Computed values

FeRh$_4$La$_2$P$_3$ (#115); HSE03; computed E$_g$: 0.0 eV
ordered KIn$_{0.5}$Ga$_{0.5}$Sb (#8); TPSSh; computed E$_g$: 0.4 eV
FeNi$_2$ (#10), [010], [001] shear strain component = +5.4%; WC; electronic DOS in a window of about ±0.2 eV centered on the Fermi energy: 0.893 states/eV per atom; spin polarisation in the vicinity of the Fermi level: -64.50 %; largest atomic spin magnetic moment: 2.689 μ_B
Ni$_4$Pt$_7$ (#2), +2% biaxial strain parallel to (010); r²SCAN; computed E$_g$: 0.0 eV
Ga$_5$N$_3$As$_2$ (#5); r²SCAN; mass per unit volume: 5.937 g/cc; average nearest-neighbor distance ⟨d$_{NN}$⟩: 2.067 Å; cell length a: 10.96 Å; lattice parameter b: 4.957 Å; c-axis length: 7.789 Å; lattice parameter β (conventional cell): 134.4 degrees
PdPtCo$_2$ (#123); AM05; magnetization M: 1.1 μB/atom
Fe2Si8As3P5 (P1), P1 order with 47% unlike pairs; r²SCAN; cell volume per atom: 17 A^3/atom
InMnHf$_2$ (#123); GGA-PBEsol; elastic stiffness constant C$_{13}$: 107.7 GPa; elastic stiffness constant C$_{33}$: 117.0 GPa; elastic stiffness constant C$_{44}$: 61.86 GPa; ν$_{VRH}$: 0.324; longitudinal sound velocity v$_l$ (polycrystalline): 3.961 km s⁻¹; polycrystalline shear wave velocity: 2.023 km s⁻¹